DFT results

1. V8Co (I4/mmm), (110) surface, 12.3 Å film: MACE-MPA-0 (machine-learned potential) surface formation energy 2.60 J m⁻²
2. Cu5Ag4 (Cm, no. 8), cobalt substitutional on copper (Co_Cu) (site 2 of 5), on 1 of 20 sublattice sites: PET-OMat-S (machine-learned potential) substitution energy 0.82 eV
3. Al2RhRu3Ti2 (Pmm2, no. 25), iron substitutional on ruthenium (Fe_Ru) (next to 2 Al, 2 Rh, 4 Ru and 6 Ti), on 1 of 12 sublattice sites: DFT (r2SCAN) substitution energy 1.34 eV
4. CuIr2Sr2Si3 (Amm2, no. 38): PET-OMat-S (machine-learned potential) G_Hill 60.37 GPa, isotropic Young's modulus in the Voigt–Reuss–Hill (VRH) scheme 150.6 GPa, Poisson's ratio from the Hill-averaged bulk and shear moduli 0.247, polycrystalline longitudinal sound velocity 4.851 km/s, transverse wave speed cT in a polycrystalline solid 2.812 km/s, elastic Debye temperature θD 346.8 K